- 3-hexyne adsorbed on TiN(111), with a full layer of O in the places of the next N, molecular adsorption, coverage 0.68 nm⁻²: rev-vdW-DF2 (remark: an idealized termination; a bond of the surface opens) shortest bond from adsorbate C to surface Ti 2.35 Å